First-principles data

## pristine W(110), reaction Ta(NMe2)5 → Ta(NMe2)4* + NMe2* (Ta(NMe2)5 = pentakis(dimethylamido)tantalum) at a full inhibitor layer of (dimethylamino)trimethylsilane (bound by SiMe3(NMe2) → SiC5H14N* + ½ H2; 2.0 per nm²), less one molecule per cell,, 1.48 nm² supercell, gas pressure 10 Pa
transition-state theory on optB88-vdW//r2SCAN+rVV10 results
remark: not checked against measurements; its electronic state is in doubt; the top may be a constrained point on the way into the layer; with estimated vibrations
Arrhenius activation energy for reaction from the adsorbed state (250 °C): 0.95 eV
log10 of the first-order rate constant for reaction of the adsorbed species, in s⁻¹, at 250 °C: 0.5
log10 of the forward turnover frequency in s⁻¹ at 250 °C, neglecting the reverse reaction: -1.8

## Pt8Ti [I4/mmm]
PBEsol + Boltzmann transport results
remark: the same calculation in r2SCAN missed its lab check
ρph along the a axis at 673 K: 24.7 μΩ cm
electron-phonon resistivity at 673 K along [001]: 22.0 μΩ cm
direction-averaged phonon-limited resistivity at 673 K: 23.7 μΩ cm

## gas-phase dissociative ionization e⁻ + W(OMe)2 → W(OMe)⁺ + OCH3 + 2 e⁻
CCSD(T)//ωB97X-D3(BJ) results
remark: not checked against measurements; a ground state's spin is unsure
thermochemical threshold at 0 K: 12.30 eV

## Co2CaSi2 [I4/mmm]
r2SCAN + Boltzmann transport results
remark: this method missed its lab check
electron mean free path λ along a at 295 K, from the ρλ product and the phonon-limited resistivity: 13.6 nm
electron mean free path λ along c at 295 K, from the ρλ product and the phonon-limited resistivity: 15.4 nm
current-weighted electron MFP along a at 295 K: 14.4 nm
current-weighted electron MFP along c at 295 K: 16.0 nm

## the aqueous cleavage of the Si-N bond of Si(NH2)3-NHSi(NH2)3 (a cluster model of silicon nitride) by water, 3 further explicit waters, in pure water, associative path
ωB97M-V/SMD//B3LYP-D4 results
remark: this method missed its lab check; ωB97M-V's Si-N barriers are far below those from measured etch rates
in vacuo electronic energy contribution to the free energy of activation at 25 °C: 5.8 kJ/mol
solvation part of ΔG_act (continuum model, T = 25 °C): 7.5 kJ/mol
ZPE part of the Gibbs barrier (25 °C): 10.5 kJ/mol
thermal enthalpy term in the activation free energy at 25 °C: -3.8 kJ/mol
−TΔS‡ at 25 °C: 52.0 kJ/mol

## amorphous InGaZnO4 generated with a cooling rate of 270 K/ps, O atom (bonded to 4 In; 3.77 Å from the defect) at interstitial H (charge -1; as H on metal; nearest metals In at 1.8 Å, In at 1.9 Å, In at 2.6 Å, Zn at 3.2 Å and In at 3.6 Å)
LAK on r2SCAN geometries results
remark: such values missed their lab check; a learned potential made the glass; usually not the lowest form at this charge
¹⁷O NMR quadrupolar coupling parameter C_Q: -1.11 MHz

## amorphous Al2O3 with 7.2 OH per nm², reaction Ru(cymene)(chd) → Ru(cymene)* + chd (Ru(cymene)(chd) = (1,3-cyclohexadiene)(p-cymene)ruthenium), 1.11 nm² cell
rev-vdW-DF2//r2SCAN+rVV10 results
remark: not checked against measurements; one patch of a glass that a learned potential made; other bonds change too; the slab has a lower form
overall reaction energy, separated reactants to separated products: 2.63 eV

## H2* + Br* → HBr* + H* step on the Al/Sc-terminated (111) facet of Al3Sc
RPBE//rev-vdW-DF2 results
energy barrier measured from the isolated adsorbed reactants: 1.27 eV

## diamond cubic silicon [Fd-3m], Pt-Ga pair (PtSi–GaSi), total magnetic moment 1 μB for q = 0 and 0 μB for q = -1
DD-r2SCAN results
remark: the spin is unsure
charge-state transition level (−/0) referenced to the VBM: 0.77 eV
charge-state transition level (−/0) under the CBM: 0.37 eV

## Ru(0001) (clean) vs. a-SiO2 (4.1 OH nm⁻²), initial uptake of RuO4 after the inhibitor hexafluoroacetylacetone (enol) (100 Pa; a layer with a one-molecule gap in each cell wherever it stays), 10 Pa precursor partial pressure
transition-state theory on optB88-vdW//r2SCAN+rVV10 (no better than guessing on published processes) results
remark: r2SCAN+rVV10 missed its lab check on sticking probabilities; first steps on ideal surfaces, not a film's selectivity; one patch of a glass that a learned potential made; the limits are for a further step that takes 1 s or no time; the slab has a lower form; this approach missed its lab check on selectivity; uptake on Ru(0001) may be too high
lower limit of log10 of the uptake-rate ratio Ru(0001)/SiO2 at 150 °C: 10.1
lower limit of log10 of the uptake-rate ratio Ru(0001)/SiO2 at 250 °C: 9.0
lower limit of log10 of the uptake-rate ratio Ru(0001)/SiO2 at 350 °C: 8.2
upper limit of the log10 uptake-rate ratio Ru(0001)/SiO2 at 150 °C: 22.2
upper limit of the log10 uptake-rate ratio Ru(0001)/SiO2 at 250 °C: 21.1
upper limit of the log10 uptake-rate ratio Ru(0001)/SiO2 at 350 °C: 20.3

## HfRh [Pm-3m], r2SCAN structure
DFT (PBEsol) results
remark: the lattice has imaginary phonons at 295 K in one or more functionals
areal ballistic conductance for transport normal to the (001) plane: 1.13 ×10¹⁵ S/m²
areal ballistic conductance for transport normal to the (110) plane: 1.22 ×10¹⁵ S/m²
areal ballistic conductance for transport normal to the (111) plane: 1.26 ×10¹⁵ S/m²

## C2H4 adsorbed on Si-terminated MnP-type RhSi(011) (axes b < a < c)
optB88-vdW//rev-vdW-DF2 results
remark: the same calculation in rev-vdW-DF2 missed its lab check on binding energies
harmonic ΔG_ads at 200 °C, 10 Pa: 0.19 eV
harmonic ΔG_ads at 300 °C, 10 Pa: 0.45 eV
harmonic ΔG_ads at 400 °C, 10 Pa: 0.70 eV

## MeCpH adsorbed on Rh(111), MeCpH: 1-methylcyclopentadiene
rev-vdW-DF2 results
d(C_ads–Rh_surf), shortest: 2.11 Å
max. C-C bond length (adsorbate): 1.53 Å

## amorphous multicomponent oxide with In, Ga and Zn cations in a mole ratio of 3:1:2, O atom (bonded to 2 In, 1 Ga and 1 Zn; 3.11 Å from the defect) at an O vacancy (charge 0; the missing O was bonded to 3 In; nearest metals In at 1.8 Å, In at 1.8 Å, In at 2.1 Å, Ga at 3.6 Å and Zn at 3.7 Å)
DFT (r2SCAN) results
remark: such values missed their lab check; a learned potential made the glass
¹⁷O NMR quadrupolar coupling parameter C_Q: 3.88 MHz
ηQ: 0.42

## amorphous multicomponent oxide with In, Ga and Zn cations in a mole ratio of 5:1:3, In atom (bonded to 6 O; 3.53 Å from the defect) at an O vacancy (charge 0; the missing O was bonded to 3 In and 1 Zn; nearest metals In at 1.7 Å, In at 1.9 Å, Zn at 2.2 Å, In at 2.7 Å and In at 3.5 Å)
DFT (r2SCAN) results
remark: such values missed their lab check, which had only other elements; a learned potential made the glass
QCC C_Q for In-115: -255 MHz
ηQ: 0.56

## the reaction RuCl2(CO)2* → RuCl(CO)2* + Cl* on Ru/Si-terminated CsCl-type RuSi(110)
harmonic transition-state theory on rev-vdW-DF2 results
remark: this method missed its lab check on barriers; the saddle has no imaginary mode on a rigid slab
log10 of the rate constant of the forward reaction in s⁻¹ at 200 °C: 5.6
log10 of the rate constant of the forward reaction in s⁻¹ at 300 °C: 6.9
log10 of the rate constant of the forward reaction in s⁻¹ at 400 °C: 7.9
log10 of the reverse rate constant in s⁻¹ at 300 °C, per site at unit coverages: 7.6